Simulation summary

Crystal	Method	Remark	Result
Mg2Ge(111) on BaO2(001)	r²SCAN+rVV10	-	work of separation (WoS) 1.65 J/m^2; closest atomic contact across the interface 1.97 Å; potential step due to the interface dipole 0.762 eV
orthorhombic BaTiO3(100) on CoAl2O4(100)	r²SCAN+rVV10	-	work of separation (WoS) 2.31 J/m^2; closest atomic contact across the interface 1.76 Å; potential step due to the interface dipole -0.0656 eV
Cu(111) on rhombohedral Al2O3(01-12), lattice match 3	r²SCAN+rVV10	this method failed a lab check: work of separation	work of separation (WoS) 1.15 J/m^2
GaSb(110) on PbSe(110), lattice match 3	r²SCAN+rVV10	-	work of separation (WoS) 0.574 J/m^2; closest atomic contact across the interface 2.50 Å; potential step due to the interface dipole 0.427 eV
CaMg2N2(10-11) on Ta2O5(110)	r²SCAN+rVV10	-	work of separation (WoS) 2.05 J/m^2; closest atomic contact across the interface 1.87 Å; potential step due to the interface dipole -0.925 eV
Pm-3m YPt3(100) on Pm-3m BaZrO3(100)	r²SCAN+rVV10	this method failed a lab check: work of separation	work of separation (WoS) 2.28 J/m^2
LiBr(100) on CsPbCl3(100)	r²SCAN+rVV10	-	work of separation (WoS) 0.335 J/m^2; closest atomic contact across the interface 2.72 Å; potential step due to the interface dipole 0.445 eV
Zr3Te2 bilayer	r²SCAN+rVV10	this method failed a lab check: work of separation	reversible work of separation per unit interface area 0.442 J/m^2
ZnSnP2(100) on Sr4As2O(001)	r²SCAN+rVV10	-	work of separation (WoS) 0.719 J/m^2; closest atomic contact across the interface 2.26 Å; potential step due to the interface dipole 1.92 eV
ScB2(10-11) on cubic HfO2(111)	r²SCAN+rVV10	this method failed a lab check: work of separation	work of separation (WoS) 1.62 J/m^2
P2/c Lu2WO6(101) on P4/nmm Ba2OTe(001)	r²SCAN+rVV10	-	work of separation (WoS) 0.975 J/m^2; closest atomic contact across the interface 2.63 Å; potential step due to the interface dipole 1.10 eV
Pt(110) on Si(110), lattice match 4	r²SCAN+rVV10	this method failed a lab check: work of separation	work of separation (WoS) 4.42 J/m^2
Ac(111) on Zn3Mo2O9(001)	r²SCAN+rVV10	this method failed a lab check: work of separation	work of separation (WoS) 3.37 J/m^2
HfRu(110) on ZnSb2O6(100)	r²SCAN+rVV10	this method failed a lab check: work of separation	work of separation (WoS) 4.71 J/m^2
P63/mmc Co(0001) on Pm-3m YAg(111)	r²SCAN+rVV10	-	work of separation (WoS) 2.75 J/m^2; closest atomic contact across the interface 2.60 Å; ΔΦ (Co relative to YAg) 1.47 eV
LuPd(100) on CaO(100), lattice match 2	r²SCAN+rVV10	this method failed a lab check: work of separation	work of separation (WoS) 1.21 J/m^2